Calculated properties

| Compound | Space group | measured | Method | Calculated smallest direct gap [eV] |
|---|---|---|---|---|
| KPb2Cl5 | P21/c | band gap = 4.79 eV (monoclinic) | B3LYP | 4.86 |